Simulation summary

HSE predicts that MnSn4TeSe4 (space group I4/m) (remark: doubtful: it includes the strain energy of another functional's geometry) has a MnSn4Te5–MnSn4Se5 mixing energy (I4 endmembers as reference) of 10.14 meV atom⁻¹.